Task: estimate the DFT (PBEsol) result for Al2B2PN3 in Pm, #6.
Answer: N–neighbour distance averaged over the 2 closest atoms 1.649 Å and P–neighbour distance averaged over the 2 closest atoms 1.938 Å